First-principles data

HSE06+D3(BJ) run on 1T-titanium diselenide, at 4 GPa, started as P-3c1 (remark: doubtful: it includes the strain energy of another functional's geometry) finished: enthalpy relative to the R-3m structure = -100.3 meV/atom
LDA (VWN) run on selenium (No. 12), at 8 GPa (remark: doubtful: it includes the strain energy of another functional's geometry) finished: enthalpy relative to the R-3m structure = -10.91 meV/atom